| compound | symmetry | case | method | remark | result |
|---|---|---|---|---|---|
| hydroxylated anatase TiO2(001) surface (4.7 terminal OH/nm²) | - | Ti atom (bonded to 4 Cl, and to O of the surface) of intact adsorbed TiCl4, surface concentration Γ = 0.78 nm⁻² | r²SCAN+rVV10 | the real surface's full reconstruction is left out; a bond of the surface opens | shortest Ti–Cl bond length 2.25 angstrom; largest bonded Ti–Cl distance 2.37 angstrom; Ti–O bond length to the surface 1.75 angstrom; height relative to the topmost heavy atom of the surface before adsorption 1.0 angstrom |
| adlayer of COD on Rh(100) | - | 1.82 nm² cell, cod: 1,5-cyclooctadiene | rev-vdW-DF2 | a forced packing, past saturation | work function at a coverage of 4.4 per nm² 3.93 eV; Δq_Bader per adsorbate (mean, negative for electron gain) at 4.4 nm⁻² -0.18 e; work function at a coverage of 5.0 per nm² 3.83 eV; Δq_Bader per adsorbate (mean, negative for electron gain) at 5.0 nm⁻² -0.20 e |
| added Rh atom in a-La2O3 | - | cell average, taking the minimum-energy configuration from each cell | PBEsol on r²SCAN geometries | not checked against measurements; a learned potential made the glass | charge-state transition level (2+/3+) referenced to the VBM 0.65 eV; charge-state transition level (1+/2+) referenced to the VBM 0.95 eV; charge-state transition level (1-/1+) referenced to the VBM 2.02 eV |
| an O vacancy near the interface of Al2O3 on Ga-terminated GaAs(001) | - | 1.3 Å into the amorphous Al2O3 from interface 2, the lower cation-terminated (001) face of GaAs against Al2O3, at a site bonded to 2 Al + 1 Ga | HSE06 | one site in one model; shallow levels aren't counted; a lower structure may be missing | thermodynamically stable charge state for EF at the GaAs valence band maximum 2 e; q(EF = E_CBM), GaAs 0.00 e |
| MFM capacitor at V = 0 (film: Pca21 ZrO2 (001), both electrodes: TiN (111) with Ti termination) | - | 8 cation planes thick, rock-salt TiN strained to fit the film, abrupt single-domain model, polarization counted from cubic fluorite, with 1/2 O removed and 1/2 F added for each outermost cation at its top interface, polarized away from the top interface | HSE06 band edges on the r²SCAN+rVV10 line-up | this method missed its lab check; a band edge is near the Fermi level in r2SCAN+rVV10, so carriers may spill into the film; electrons in the film probably pin an interface's barrier | φBn at the interface where P points from the electrode into the film 1.18 eV; Schottky barrier for electrons ΦBn (P toward the contact) 0.65 eV; p-type SBH (polarization away from the interface) 4.39 eV; p-type SBH (polarization into the interface) 4.92 eV |
| reaction Al(N(CH3)2)(iPr-amd)* → Al(iPr-amd)* + N(CH3)2* on Al-terminated NiAl(100) | - | iPr-amd: N,N'-diisopropylacetamidinate | harmonic transition-state theory on optB88-vdW//rev-vdW-DF2 | the same calculation in rev-vdW-DF2 missed its lab check on barriers | log10 of the rate constant of the forward reaction in s⁻¹ at 200 °C 2.7; log10 of the rate constant of the forward reaction in s⁻¹ at 300 °C 4.3; log10 of the rate constant of the forward reaction in s⁻¹ at 400 °C 5.5; common logarithm of the rate constant of the back reaction in s⁻¹ per site, at 300 °C and unit coverages 2.6 |
| ZrSiO4 (amorphous) | - | one Kr atom | r²SCAN+rVV10 | not checked against measurements; a learned potential made the glass; in some cells what the saddle joins is unconfirmed | permeation energy barrier ΔE_perm (top of the easiest pathway through the glass, with the free gas as zero), median value for 5 cells 3.21 eV; ZPE-corrected permeation barrier (highest point on the lowest-barrier path through the glass, relative to the free gas, median of 5 cells) 3.23 eV; activation energy for diffusion, from the most stable site to the top of the easiest path through the glass (median of 5 cells) 3.11 eV; ZPE-corrected diffusion barrier (highest point on the lowest-barrier path through the glass, relative to the most stable site, median of 5 cells) 3.12 eV |
| amorphous hydrogenated silicon carbide (a-SiC:H) containing 42 at.% hydrogen (Si40C44H60 model) | - | reaction Si-H + CH3OH → Si-OCH3 + H2 of one molecule with one Si-H bond, for one typical 1.48 Å Si–H bond, with the attacked Si bonded to 1 H, 1 C and 2 Si, and the leaving H to 1 Si | transition-state theory on r²SCAN+rVV10 | not checked against measurements; the glass is a bond-switching model; no tunnelling or back reaction | log₁₀ A (pre-exponential factor A in s⁻¹, with zero-point correction, 25 °C) 15.3; decadic logarithm of the rate coefficient in s⁻¹ for a molecule in the site neighbouring the bond at 400 °C -4.9; log₁₀ k_eff (effective rate per bond in s⁻¹, equilibrium with 1 bar gas, 400 °C) -15.2; log₁₀ A (pre-exponential factor A in s⁻¹, with zero-point correction, 400 °C) 13.8; decadic logarithm of the rate coefficient in s⁻¹ for a molecule in the site neighbouring the bond at 900 °C 2.7; log₁₀ k_eff (effective rate per bond in s⁻¹, equilibrium with 1 bar gas, 900 °C) -6.9 |
| monoclinic ZrO2 | P21/c | Ti on Zr's site next to interstitial O, charge -1, spin 1/2, about C1 symmetry, nucleus: Ti with 7 O at 1.84 to 2.61 Å, part of the defect, 3.64 Å from the atom with the most spin | HSE06 | transition-metal guests' couplings missed their lab check; this charge is never the stable one | principal titanium-47 hyperfine parameter closest to zero -0.03 MHz; principal value of A(⁴⁷Ti) with the second-largest magnitude -0.10 MHz; ⁴⁷Ti hyperfine matrix eigenvalue with the largest absolute value -0.27 MHz; core contribution to A_iso(⁴⁷Ti) -0.06 MHz |
| AlAs | - | H interstitial, M_tot = 0 μ_B at q = +1, M_tot = 1 μ_B at q = 0 | r2SCAN | a lower electronic state was found; one charge is never the lowest (negative U); one vibration describes it poorly; from an extrapolated curve; such barriers missed their lab check, and real ones can be far lower | Eb,n (classical, CC diagram, q = +1 before capture) 0.11 eV; Marcus barrier for electron capture in charge state +1 0.11 eV; Marcus barrier for valence-band hole capture by the 0 charge state 0.00 eV |
| amorphous 3:2:1 indium-gallium-zinc oxide | - | Ga atom (bonded to 4 O; 3.26 Å from the defect) at an O vacancy with two H 2.1 and 4.1 Å away (charge +2; as one H on metal and a hydroxyl; the missing O was bonded to 1 In and 2 Ga; the metals nearest to the vacant site are Ga at 2.4 Å, In at 2.5 Å, Ga at 2.6 Å, In at 3.2 Å and In at 3.3 Å) | LAK on r²SCAN geometries | such values missed their lab check; a learned potential made the glass | gallium-71 quadrupolar coupling C_Q -16.0 MHz |
| ZrHfO4 | Pc | Y–Sr complex (Y_Hf–Sr_Hf), polar orthorhombic phase, Hf and Zr in alternate (001) planes, charge 0, spin 1/2, about C1 symmetry, nucleus: Y with 8 O at 2.11 to 2.53 Å, part of the defect, 4.35 Å from the atom with the most spin | DD-PBE0 on HSE06 geometries | a lower, rearranged state exists | Voronoi spin population of the atom 0.001 electrons |
| aqueous cleavage of the Si-C bond of SiH-CH2 at a corner of the cage Si4(CH2)6, whose other corners bear H (a cluster model of SiC) by water | - | 3 additional explicit water molecules, pure water, associative mechanism | r²SCAN-D4/SMD//B3LYP-D4 | this method missed its lab check; in ωB97M-V/SMD it lies below a neighboring minimum, so is no barrier from that side | free energy of TS1 with respect to the isolated reactants at 25 °C (Si–O formation with 2 H transfers) 168.9 kJ/mol |
| bilayer of BiTeBr (Te-Bi-Br from the bottom) on BiTeBr (Br-Bi-Te from the bottom) sliding from AcB CbA to AcB AcB stacking | - | anion positions in capital letters, lowest atomic plane first | optB86b-vdW | not checked against measurements | lattice constant set equal to that of the freestanding monolayer 4.265 angstrom |
| HfSiO4 | I4_1/amd | La–La complex (La_Hf–La_Hf), charge 0, spin 1, about C1 symmetry, nucleus: Si with 4 O at 1.59 to 1.65 Å, 1.65 Å from the atom with the most spin | PBEsol on HSE06 geometries | the defect's images may have set the spin's place; the isotropic part lacks core polarization | isotropic HFCC of ²⁹Si 9.61 MHz; A_dip(²⁹Si) (A∥ = A_iso + 2A_dip) -0.35 MHz |
| perovskite SrTiO3 with 1 Bi for Sr and 1 Sc for Ti in 8 formula units | - | one quasi-random cell, stress-free | LDA | not checked against measurements | energy measured from the phase-separated perovskites 0.875 SrTiO3 + 0.125 BiScO3 57.8 meV per formula unit |
| HfO2/SiO2/strained-Si0.75Ge0.25(001) stack (Si in-plane lattice parameter) | - | Si atom (bonded to 3 Si at 2.36 to 2.38 Å and 1 Ge at 2.42 Å; 5.6 Å from the defect's centre; 1.7 Å into the Si0.75Ge0.25 from the Si0.75Ge0.25/SiO2 interface at the channel's upper face) at interstitial H (charge 0; spin moment 1 μB; 1.4 Å into the amorphous SiO2 from the Si0.75Ge0.25/SiO2 interface at the channel's upper face) in a stack | PBEsol ΔSCF on HSE06 geometries | atoms' shifts narrowly missed their lab check; one small model of the interface; the alloy is an ordered stand-in; the frozen core made Si's shifts 12% too large in test molecules | ΔE_init(Si 2p) relative to the mean binding energy inside defect-free Si0.75Ge0.25 -0.18 eV; contribution of final-state effects to the silicon 2p XPS peak shift from the mean position inside the Si0.75Ge0.25 without the defect 0.09 eV |
| TaN | P-62m | interstitial Li | r2SCAN | - | QTAIM atomic charge q(Li) 0.76 e; Li magnetic moment 0 μB; Ω_rel 7.1 Å3; d_min(Li-N) 1.63 angstrom; d_min(Li-Ta) 1.96 angstrom |
| the aqueous cleavage of the Si-Si bond of Si(SiH3)(OH)2-SiH3 (a cluster model of silicon) by HF | - | 4 further explicit waters, etchant at 1 mol/L, associative path | r²SCAN-D4/SMD//B3LYP-D4 | this method missed its lab check | reactant-complex free energy at 25 °C, referenced to the free reactants 11.2 kJ/mol; relative Gibbs energy of TS1 (Si-F formation, 25 °C, separated reactants taken as zero) 52.4 kJ/mol; G(adduct intermediate) − G(separated reactants) at 25 °C 35.8 kJ/mol; second transition-state free energy at 25 °C for silicon–silicon bond cleavage with 2 hydrogen transfers, referenced to infinitely separated reactants 66.5 kJ/mol; relative free energy of the product complex (PC) at 25 °C, with the sum of the isolated reactants set to zero -106.0 kJ/mol |
| Al2Cu | I4/mcm | Ir randomly substituted for Cu, concentration 36% on the copper sublattice, 11.9 per 100 sites overall, frozen ions, orientationally averaged | PBEsol + Kubo-Greenwood | - | electrical resistivity in the T → 0 limit 31.4 uOhm cm; residual resistivity per unit defect concentration 2.6 μΩ cm per % of sites |
| Si3H8* → SiH3SiH2* + SiH3* step on Si-terminated tetragonal-phase MoSi2(112) at an Br pre-coverage of 6.5 nm⁻² | - | periodic surface cell of 1.24 square nanometres | harmonic transition-state theory on RPBE//rev-vdW-DF2 | the surface itself rearranges; the layer has a lower arrangement that the search missed; the barrier may be too high, as the path starts above the reactants' lowest state; the layer rearranges into a higher form than its reference, and a lower one may exist; the reactant is unbound in this method, so this means little | log10 of the rate constant of the forward reaction in s⁻¹ at 200 °C -21.0; log10 of the rate constant of the forward reaction in s⁻¹ at 300 °C -15.4; log10 of the rate constant of the forward reaction in s⁻¹ at 400 °C -11.5 |
| MgZnO2 in space group Pmc2₁ doped to 2.6×10²¹ cm⁻³ with Sb on the Zn sublattice (12.5% of sites) | - | ordered (non-random) alloy, ordered array of neutral dopants, undoped-host r2SCAN cell, site point group Cs, SOC off | HSE06 on r²SCAN geometries | not checked against measurements; the host is distorted throughout the cell; another form is close in energy, and other methods may prefer it; the conduction band edge is ill-defined | doping-induced energy shift of the lowest sublevel of the split minority-spin conduction band minimum -2.631 eV; spectral weight, lowest split CBM level (minority spin) 37 %; dopant-induced shift ΔE of the second-lowest sublevel of the minority-spin conduction-band edge 0.872 eV; minority-spin spectral weight of the second-lowest CBM sublevel 60 % |
| (100)-oriented Si0.5Ge0.5 with a 2×1 surface whose dimer atoms each carry one H | - | etch step (*Ge)(*Si)(*SiH)GeH + H2O(g) → (*Ge)(*SiH)GeH(OH) + *SiH (H2O breaking the Ge-Si back bond), initial d(Ge–H) = 1.54 Å, d(Ge–Si) = 2.40 and 2.46 Å, d(Ge–Ge) = 2.44 Å at the reacting Ge, cleaved bond 2.40 Å, cell area 1.22 nm² | RPBE//r²SCAN+rVV10 | not checked against measurements; one random arrangement of the alloy | binding energy of the reactant to the surface (negative if bound) 0.12 eV; energy of the product state with respect to the non-interacting reactants 0.95 eV |
| gaseous ZrF4(C2H4) | - | name: (ethylene)tetrafluorozirconium | G0W0@ωB97X-D3(BJ)//ωB97X-D3(BJ) | not checked against measurements | vertical ionization energy from occupied level 7 (counted from the HOMO, degenerate levels as one) 16.1 eV; vertical ionization energy from occupied level 8 (counted from the HOMO, degenerate levels as one) 17.5 eV; vertical ionization energy from occupied level 9 (counted from the HOMO, degenerate levels as one) 20.7 eV; vertical ionization energy from occupied level 10 (counted from the HOMO, degenerate levels as one) 25.8 eV; vertical ionization energy from occupied level 11 (counted from the HOMO, degenerate levels as one) 35.1 eV; vertical ionization energy from occupied level 12 (counted from the HOMO, degenerate levels as one) 36.2 eV |
| amorphous indium zinc oxide with an atomic In:Zn ratio of 1:1 | - | O atom (bonded to 4 In; 3.54 Å from the defect) at interstitial H (charge -1; as a hydroxyl; nearest metals Zn at 2.4 Å, Zn at 2.5 Å, Zn at 2.6 Å, Zn at 2.8 Å and In at 3.3 Å) | r2SCAN | such values missed their lab check; a learned potential made the glass; it may ionize in a larger cell; metals trap two of the electrons, and in HSE06 such forms are almost never as stable as charge +1 | ¹⁷O C_Q 2.67 MHz; quadrupolar asymmetry 0.86 |
| decomposition of SiI2N(C(CH3)(NCH(CH3)2))(CH(CH3)2)* into SiIN(C(CH3)(NCH(CH3)2))(CH(CH3)2)* and I* on the Ni/Si termination of NiSi(010) (b < a < c axis convention) | - | - | r²SCAN+rVV10//rev-vdW-DF2 | the same calculation in rev-vdW-DF2 missed its lab check | forward activation barrier from the adsorbed reactant 0.11 eV |
| perovskite (CaTiO3)_8 cell with 1 O missing and Zn occupying 1 of the Ti positions | - | zero-stress geometry in P1, lowest-energy atomic arrangement found, axes chosen so that apc ≤ bpc ≤ cpc | PBEsol | not checked against measurements; includes local shifts around the defects | average polar displacement of Ti along a 0.005 angstrom; mean Ti polar displacement ⟨ub⟩ 0.008 angstrom; average Ti polar off-centering along c 0.049 angstrom |
| Ge adatom defect in free-standing monolayer MoSe2 (2H phase) | - | - | HSE06 | such sites, shapes and spins missed their lab check | vertical distance of Ge above the outermost atomic plane, charge +1 1.94 angstrom; Bader net charge on germanium in charge state +1 0.60 e; total spin magnetisation (q = 0) 2 μB; nearest-neighbor distance of the Ge atom (to Se) in the 0 charge state 2.45 angstrom; vertical distance of Ge above the outermost atomic plane, charge 0 2.43 angstrom; Bader net charge on germanium in charge state 0 0.19 e |
| AlGa7As8 | F-43m | C at the As position, ordered alloy, 16e Wyckoff site, mixed Al1Ga3 coordination shell, average bond length 2.45 Å | r2SCAN | - | net atomic charge of C from Bader analysis, defect charge state -1 -1.79 e |
| Si(111)-H (one H per top Si atom) with Cl substituted for H at 5.2 nm⁻² | - | one impact of a neutral 25 eV Ar atom, impinging normally, impact parameters 1.16 Å (Cl, 2.0 Å above the top) and 1.16 Å (Si, 0.1 Å below the top), slab 0 K | RPBE on r²SCAN geometries | not checked against measurements; one trajectory, not a mean | residual energy change ΔE (relaxed slab and departed species at rest minus unperturbed slab and free projectile) 3.73 eV |
| B4 GaN with 4.17% As occupancy of the anion site | - | relaxed lattice, Ga48N46As2 simulation cell, single ferroelectric domain | HSE06 | the same calculation in r2SCAN+rVV10 missed its lab check | piezoelectric charge coefficient (d33) 2.6 pm/V; piezoelectric charge coefficient (d31) -1.3 pm/V; piezoelectric charge coefficient (d15) -2.7 pm/V; substrate-clamped piezoelectric response d33,f along c 2.00 pm/V |
| amorphous gallium zinc oxide with an atomic Ga:Zn ratio of 1:5 | - | O atom (neighbours Ga at 1.81 Å (which has 4 O), Zn at 1.95 Å (4 O), Zn at 1.95 Å (4 O); 3.22 Å from the defect) at an O vacancy (charge 0; the missing O was bonded to 1 Ga and 3 Zn; nearest metals Zn at 1.4 Å, Zn at 1.8 Å, Zn at 1.9 Å, Ga at 3.0 Å and Zn at 3.4 Å), broadening width 1 eV, energies corrected to reproduce the experimental peak in ZnO | r²SCAN with half a core hole | not checked against measurements; a learned potential made the glass; includes a lasting rearrangement of the glass | O K-edge absorption cross section at the 1st of 3 peaks 1.02 Mb; O K-edge XANES peak height (absolute cross section, 2nd of 3 peaks) 1.06 Mb; σ_peak (O K-edge XAS, peak 3 of 3) 0.51 Mb |